a-InGaZnO4 at a low density of 5.53 g/cm³, O atom (bonded to 1 In, 1 Ga and 1 Zn at 1.85 to 2.05 Å), defect-free, quenched sample 2; DFT-r2SCAN (remark: such values missed their lab check; a learned potential made the glass); quadrupole coupling C_Q of ¹⁷O 4.60 MHz; field-gradient asymmetry η 0.44